Calculated properties

1. WNb2VO8 in Pm, +1.5% uniaxial strain along [100]: PBEsol (remark: doubtful) mean density of states in a window of roughly ±0.4 eV centred on EF 0.465 states/eV per atom
2. Sn in Pm-3m, at 0.5 GPa: WC+SOC mean density of states in a window of roughly ±0.4 eV centred on EF 0.571 states/eV per atom